indium sulfide (In$_2$S$_3$) (R$\bar{3}$c), (10$\bar{1}$0) plane strained biaxially by +1% by PET-OMat-S+D3(BJ) (machine-learned potential) -> E$_{strained}$ − E$_{unstrained}$ 1.451 meV/atom, average in-plane normal stress (+ tensile, − compressive) 1.049 GPa